r2SCAN+rVV10 shifted to the HSE06 gap gives YCaAsSe (R3m) a n_⊥c (λ = 589 nm) of 3.62 and a refractive index at 589 nm for light polarized along c of 3.35. r2SCAN+rVV10 shifted to the HSE06 gap gives (H3O)ClO4 (P21/c) a refractive index at 589 nm normal to the ab plane of 1.56, a real part of the refractive index for E ∥ b at 589 nm of 1.59 and an index of refraction along a at a wavelength of 589 nm of 1.60. r2SCAN shifted to the HSE06 gap gives Ca2N2S (C2/c) a principal index of refraction at λ = 589 nm with vibration direction 45° from c of 2.34, a n (λ = 589 nm, E at 32° to a) of 2.52 and a RI at 589 nm (vibration direction 3° from b) of 4.36. r2SCAN+U shifted to the HSE06 gap gives KSrUBr6 (P-31c) a n_⊥c (λ = 589 nm) of 1.76 and a refractive index at 589 nm for light polarized along c of 1.74. r2SCAN shifted to the HSE06 gap+SOC gives BiAlPd2Zr2 (I-42d) a n_⊥c (λ = 589 nm) of 5.14 and a refractive index at 589 nm for light polarized along c of 5.47. r2SCAN+rVV10 shifted to the HSE06 gap predicts that Ca4SbS2 (Cmcm) has an index of refraction along a at a wavelength of 589 nm of 2.51, a real part of the refractive index for E ∥ b at 589 nm of 2.35 and a refractive index at 589 nm for light polarized along c of 2.47. r2SCAN+U shifted to the HSE06 gap predicts that VTiCaO5 (C2/c) has a refractive index along a* (λ = 589 nm) of 2.22, a real part of the refractive index for E ∥ b at 589 nm of 2.34 and a refractive index at 589 nm for light polarized along c of 2.37. r2SCAN shifted to the HSE06 gap gives tantalum oxide phosphate (Pnma) an index of refraction along a at a wavelength of 589 nm of 1.80, a real part of the refractive index for E ∥ b at 589 nm of 1.86 and a refractive index at 589 nm for light polarized along c of 1.82. r2SCAN shifted to the HSE06 gap predicts that RuLa2CaO6 (P21/c) has a n (λ = 589 nm, E at 16° to a) of 2.77, a real part of the refractive index for E ∥ b at 589 nm of 3.38 and a principal index of refraction at λ = 589 nm with vibration direction 18° from c of 3.41. r2SCAN shifted to the HSE06 gap gives Li2AlCO7P (P21/m) a real part of the refractive index for E ∥ b at 589 nm of 1.52, a refractive index n for 589 nm light polarised nearly normal to the b–c plane of 1.59 and a principal index of refraction at λ = 589 nm with vibration direction 5° from c of 1.61. r2SCAN+rVV10 shifted to the HSE06 gap gives Cs3Li2Br3Cl2 (I4/mmm) a n_⊥c (λ = 589 nm) of 1.69 and a refractive index at 589 nm for light polarized along c of 1.68. r2SCAN+U shifted to the HSE06 gap gives PtNi2Li2O6 (C2/m) a principal index of refraction at λ = 589 nm with vibration direction 11° from c of 2.29, a real part of the refractive index for E ∥ b at 589 nm of 2.88 and a n (λ = 589 nm, E at 31° to a) of 3.15. r2SCAN shifted to the HSE06 gap+SOC gives Bi2CaSr2 (P-3m1) a n_⊥c (λ = 589 nm) of 3.74 and a refractive index at 589 nm for light polarized along c of 3.79. r2SCAN shifted to the HSE06 gap gives PtGd2BaO5 (P4/mbm) a n_⊥c (λ = 589 nm) of 2.28 and a refractive index at 589 nm for light polarized along c of 2.33. r2SCAN shifted to the HSE06 gap predicts that MgSnGeO5 (C2/c) has a refractive index n for 589 nm light polarised nearly normal to the b–c plane of 1.83, a principal index of refraction at λ = 589 nm with vibration direction 8° from c of 1.84 and a real part of the refractive index for E ∥ b at 589 nm of 1.84. r2SCAN+rVV10 shifted to the HSE06 gap gives BiCa4SbO (I4mm) a n_⊥c (λ = 589 nm) of 3.45 and a refractive index at 589 nm for light polarized along c of 3.24. r2SCAN+rVV10 shifted to the HSE06 gap gives HfTl2O3 (P21/m) an index of refraction along a at a wavelength of 589 nm of 2.43, a refractive index at 589 nm normal to the ab plane of 2.95 and a real part of the refractive index for E ∥ b at 589 nm of 3.35. r2SCAN shifted to the HSE06 gap predicts that BaLaZnNbO6 (P1) has a principal index of refraction at λ = 589 nm with vibration direction 28° from c of 2.16, a RI at 589 nm (vibration direction 15° from b) of 2.17 and a n (λ = 589 nm, E at 24° to a) of 2.19. r2SCAN+rVV10 shifted to the HSE06 gap predicts that C9H12BrNO3S (P-1) has a principal index of refraction at λ = 589 nm with vibration direction 37° from c of 1.67, a n (λ = 589 nm, E at 61° to a) of 1.70 and a RI at 589 nm (vibration direction 32° from b) of 1.74. r2SCAN+rVV10 shifted to the HSE06 gap gives ScIrCl6 (C2) a refractive index at 589 nm normal to the ab plane of 2.02, an index of refraction along a at a wavelength of 589 nm of 2.12 and a real part of the refractive index for E ∥ b at 589 nm of 2.12. r2SCAN shifted to the HSE06 gap gives Tc2NaK3O8 (C2/m) a n (λ = 589 nm, E at 10° to a) of 0.38, a real part of the refractive index for E ∥ b at 589 nm of 1.58 and a principal index of refraction at λ = 589 nm with vibration direction 11° from c of 1.82. r2SCAN+rVV10 shifted to the HSE06 gap gives ThBaK2S4 (P2/m) a principal index of refraction at λ = 589 nm with vibration direction 34° from c of 2.10, a real part of the refractive index for E ∥ b at 589 nm of 2.22 and a n (λ = 589 nm, E at 15° to a) of 2.25. r2SCAN shifted to the HSE06 gap predicts that CsKCrO4 (P21/m) has a refractive index at 589 nm nearly normal to the ab plane of 1.85, a n (λ = 589 nm, E at 3° to a) of 1.87 and a real part of the refractive index for E ∥ b at 589 nm of 1.87. r2SCAN+rVV10 shifted to the HSE06 gap predicts that As2Se2S (R3m) has a n_⊥c (λ = 589 nm) of 6.98 and a refractive index at 589 nm for light polarized along c of 5.97. In experiments on As2Se2S (amorphous), the refractive index is 2.7 (at 1550 nm). r2SCAN shifted to the HSE06 gap+SOC predicts that AsTeAt (P3m1) has a n_⊥c (λ = 589 nm) of 4.63 and a refractive index at 589 nm for light polarized along c of 4.96. r2SCAN shifted to the HSE06 gap gives ScCe2LiS5 (Cmc21) an index of refraction along a at a wavelength of 589 nm of 2.63, a real part of the refractive index for E ∥ b at 589 nm of 2.75 and a refractive index at 589 nm for light polarized along c of 2.57. r2SCAN shifted to the HSE06 gap predicts that SrZn2P2 (I4/mmm) has a n_⊥c (λ = 589 nm) of 3.42 and a refractive index at 589 nm for light polarized along c of 3.71. r2SCAN shifted to the HSE06 gap gives SrGe7P12 (R-3) a n_⊥c (λ = 589 nm) of 4.30 and a refractive index at 589 nm for light polarized along c of 3.90. r2SCAN+U shifted to the HSE06 gap gives SrV6O11 (P21/m) a n (λ = 589 nm, E at 4° to a) of 2.56, a real part of the refractive index for E ∥ b at 589 nm of 2.70 and a refractive index at 589 nm nearly normal to the ab plane of 3.62. r2SCAN shifted to the HSE06 gap+SOC predicts that SrBiCuOSe2 (P21/m) has a principal index of refraction at λ = 589 nm with vibration direction 42° from c of 2.66, a real part of the refractive index for E ∥ b at 589 nm of 3.60 and a n (λ = 589 nm, E at 18° to a) of 4.30. r2SCAN+U shifted to the HSE06 gap gives UCoSr2O6 (P21/c) a principal index of refraction at λ = 589 nm with vibration direction 5° from c of 2.13, a real part of the refractive index for E ∥ b at 589 nm of 2.13 and a refractive index n for 589 nm light polarised nearly normal to the b–c plane of 2.14. r2SCAN shifted to the HSE06 gap gives V2GdSmO8 (I-4m2) a n_⊥c (λ = 589 nm) of 2.02 and a refractive index at 589 nm for light polarized along c of 2.20.